DFT results

| compound | symmetry | theory | shear modulus [GPa] | Young's modulus [GPa] | lab value |
|---|---|---|---|---|---|
| barium chromium oxide Ba₃CrO₅ | P4/mmm, #123 | r2SCAN | 51 | 131 | - |
| CaAgHgScO₄ | P2/m, #10 | r2SCAN | 29 | 81 | - |
| potassium bismuth oxide KBiO₃ | Fd3̄m, #227 | r2SCAN | 55 | 138 | - |
| Sc₃ZrAlSi₂Te | Cmcm, #63 | r²SCAN+rVV10 | 53 | 129 | - |
| orthorhombic As₂O₅ | - | r2SCAN | 45 | 118 | - |
| scandium molybdenum oxide ScMoO₃ | R3c, #161 | r²SCAN+U | 75 | 199 | - |
| erbium palladium antimonide ErPdSb | P6₃mc, #186 | r2SCAN | 45 | 116 | ErPdSb (half-Heusler, F-43m): Young's modulus 123 GPa (polycrystal, spark plasma sintered, PEM) |
| sodium gallium aluminum oxide Na₂GaAlO₄ | P2/m, #10 | r2SCAN | 94 | 232 | - |
| Si₃₇C₃₅ | P3m1, #156 | r2SCAN | 192 | 446 | - |
| NaMn₅Al₄Si₅O₂₀(AsO₄) | I4̄c2, #120 | r²SCAN+U | 91 | 232 | - |
| CuAsTe | Pnma, #62 | r²SCAN+rVV10 | 23 | 60 | - |
| Na3LaH2O2 | Pmma | r2SCAN | 26 | 65 | - |
| CuAuTlP2 | Cmcm | r2SCAN | 25 | 67 | - |
| Hf₂RuAu intermetallic | P4/nmm, #129 | r2SCAN | 69 | 183 | - |
| cesium bismuth oxide CsBiO₂ | Pbcm, #57 | r2SCAN | 8 | 20 | - |
| Ag2Cu2MgCdSi2Te8 | P1 | r²SCAN+rVV10 | 18 | 48 | - |